DFT results

Q: What does rev-vdW-DF2 give for Ta substituting for Ti in TiSe2 [C2/m] (1 in 12)?
A: The density of states within about 0.4 eV of the Fermi level is 0.390 states/eV per atom.

Q: What does DFT-PBEsol give for FeCo3Pt4Ni6 [Pm]?
A: The net moment is 0.94 μB per atom.

Q: What does DFT-HSE06 give for MnCoP$_6$ [No. 12]?
A: The density of states within about 0.4 eV of the Fermi level is 0.058 states/eV per atom, the spin polarisation near the Fermi level is -79.31 % and the largest spin moment on one atom is 2.177 μB.

Q: What does DFT-PBEsol give for a Ga dopant on a B site in AlB2-type VB$_2$ (sublattice concentration 1/16)?
A: The density of states within about 0.4 eV of the Fermi level is 0.405 states/eV per atom.

Q: What does DFT-HSE06 give for a W dopant on a Ta site in TaCrGaC [No. 187] (sublattice concentration 1/8)?
A: The density of states within about 0.4 eV of the Fermi level is 0.282 states/eV per atom, the spin polarisation near the Fermi level is 38.64 %, the net spin moment of the cell is 19.4 μB and the largest spin moment on one atom is 2.626 μB.

Task: estimate the DFT-PBEsol result for the ZrNiAl(10$\bar{1}$0) surface [No. 189] (11.8 Å thick film).
Answer: work function 3.75 eV

Q: What does DFT-PBEsol give for a vanadium dopant on an Au site in A15 Ta$_3$Au (sublattice concentration 1/8)?
A: The density of states within about 0.4 eV of the Fermi level is 1.010 states/eV per atom.

Q: What does DFT-r2SCAN give for an I dopant on a Se site in Cd$_6$SeTe$_5$ [No. 1] (sublattice concentration 1/4)?
A: The substitution energy is 1.13 eV.

Q: What does DFT-r2SCAN give for PuBr3 [P63/m]?
A: The net moment is 1.25 μB per atom.

Q: What does DFT-HSE06 give for Na$_2$Nb$_2$Se$_3$S [No. 156]?
A: The computed widest gap near the Fermi level is 0.990 eV and the computed gap between filled and empty levels is 0.990 eV.

Q: What does DFT-r2SCAN give for the ZrTi$_6$Ge$_4$(0001) surface [No. 166] (14.0 Å thick film)?
A: The mean distance to the nearest neighbour is 2.688 Å, the distance between the film's outermost nuclei is 12.65 Å and the shortest distance between two atoms is 2.669 Å.

Q: What does DFT-PBEsol give for Ca4Sb2N [I4/mmm] (remark: without LO-TO splitting)?
A: The top optical phonon is 392 cm⁻¹.

Q: What does DFT-HSE06 give for the (100) surface of Co2Ni3Al2 [C2/m] (3.7 Å film)?
A: The density of states within about 0.2 eV of the Fermi level is 0.236 states/eV per atom and the spin polarisation near the Fermi level is 28.04 %.

Task: estimate the DFT-HSE06 result for neutral Se on the Rh site in LaRh$_6$Se$_8$ [No. 148] (30-atom supercell, elemental reference states) (remark: doubtful: it includes the strain energy of another functional's geometry).
Answer: defect formation energy 1.73 eV

Task: estimate the HSE12s result for Sc$_5$Co$_4$Sn [No. 123] (remark: doubtful).
Answer: spin polarisation near the Fermi level -2.58 % and largest spin moment on one atom 1.670 μB

Task: estimate the HISS result for the (110) surface of half-Heusler HfPtPb [F-43m] (11.3 Å film) (remark: doubtful: it includes the strain energy of another functional's geometry).
Answer: surface energy 1.80 J/m²

Task: estimate the DFT-HSE06 result for the (11-20) surface of Sc2BiTe [R-3m] (4.2 Å film).
Answer: computed band gap 0.00 eV

Task: estimate the HSEsol result for the IrSiTe(010) surface [No. 14] (9.4 Å thick film).
Answer: ionization potential 5.20 eV

Q: What does DFT-r2SCAN give for a neutral Au self-interstitial in Mg$_5$AuZn$_2$ [No. 69] (32-site supercell)?
A: The density of states within about 0.4 eV of the Fermi level is 0.297 states/eV per atom.

Q: What does DFT-r2SCAN give for the VRuCoGa(110) surface [No. 216] (4.1 Å thick film) (remark: doubtful)?
A: The surface energy is 2.18 J/m².

Task: estimate the DFT-r2SCAN result for a Ga dopant on an In site in Ni$_3$InSn$_2$ [No. 191] (sublattice concentration 1/6).
Answer: lattice constant a 5.249 Å, lattice constant c 4.239 Å, mean distance from the doped site to its 6 nearest neighbours 2.545 Å and change in volume per atom -0.842 %

Q: What does DFT-r2SCAN give for neutral Mg on the Ag site (site 4 of 5) in Mg$_3$Ag$_{12}$Al [No. 123] (32-site supercell)?
A: The density of states within about 0.4 eV of the Fermi level is 0.304 states/eV per atom.

Task: estimate the MGGAC result for the Zr$_3$SiN(100) surface [No. 63] (6.9 Å thick film).
Answer: computed band gap 0.00 eV

Task: estimate the r²SCANh result for KAgReBr$_5$Cl [No. 1] (remark: doubtful: it includes the strain energy of another functional's geometry).
Answer: energy of mixing from KAgReCl6 and KAgReBr6 in the P312 structure -1.237 meV/atom

Q: What does DFT-r2SCAN give for TaMo$_7$ [No. 123]?
A: The density of states within about 0.4 eV of the Fermi level is 0.491 states/eV per atom.

Task: estimate the vdW-DF-cx result for A15 Mo3Si [Pm-3n].
Answer: density of states within about 0.4 eV of the Fermi level 0.488 states/eV per atom

Task: estimate the MACE-MPA-0 (machine-learned potential) result for Sr$_3$Cu$_2$O$_5$ [No. 71].
Answer: shear modulus (Hill average) 57.18 GPa, Young's modulus (Hill average) 144.6 GPa, Poisson's ratio (Hill average) 0.265, longitudinal speed of sound in a polycrystal 5.741 km/s, transverse speed of sound in a polycrystal 3.248 km/s and elastic Debye temperature 442.1 K

Q: What does DFT-PBEsol give for the Ag$_2$AuGaF$_6$(010) surface [No. 12] (8.5 Å thick film)?
A: The computed band gap is 1.43 eV.

Task: estimate the optB88-vdW result for a neutral Hg-site vacancy (site 1 of 2) in Cd$_4$Hg$_2$Se$_5$Te [No. 156] (48-atom supercell, elemental reference states) (remark: doubtful: it includes the strain energy of another functional's geometry).
Answer: defect formation energy 1.40 eV

Task: estimate the r²SCAN+D3(BJ) result for a Br dopant on a S site (site 2 of 7) in TaW$_3$S$_7$Se [No. 8] (sublattice concentration 1/14) (remark: doubtful: the average over energy may be far from the value at the Fermi level itself, and can even change the other way).
Answer: density of states within about 0.4 eV of the Fermi level 0.216 states/eV per atom

Task: estimate the DFT-PBEsol result for TaMn$_5$ [No. 65].
Answer: net moment 0.64 μB per atom

Task: estimate the DFT-r2SCAN result for ordered Hf$_2$Sb$_{0.5}$As$_{0.5}$ [No. 63].
Answer: density of states within about 0.4 eV of the Fermi level 0.536 states/eV per atom and energy of mixing from Hf2As and Hf2Sb in the I4/mmm structure 38.28 meV/atom